Calculated properties

crystal	symmetry	functional	remark	result	measured
AgI	F-43m	dielectric-dependent hybrid r²SCAN	-	computed band-gap energy with spin-orbit effects included 2.99 eV	band gap 2.8 eV (zincblende)
β-Al0.25In0.25Ga1.5O3–β-In0.5Al1.5O3 heterointerface on a (−201) β-Al0.25In0.25Ga1.5O3 substrate	-	a dielectric-dependent hybrid + SOC	this method failed a lab check: barrier for holes	valence band step from the second layer to the first layer 0.216 eV	-
crystalline Nb3W–amorphous ZrO2 interface, interfacial oxygen 4.5 nm⁻²	-	r2SCAN	a learned potential made the glass	Φ_m of the separated electrode 4.997 eV; unrelaxed W_sep 3.612 J/m2	-
ML MoSi2N4/TiN (110) interface	-	r²SCAN+rVV10 with HSE06 band edges	this method failed a lab check: a barrier's change between two contacts, against spectra	Schottky barrier height for electrons -0.048 eV; Schottky barrier height for holes 2.425 eV	-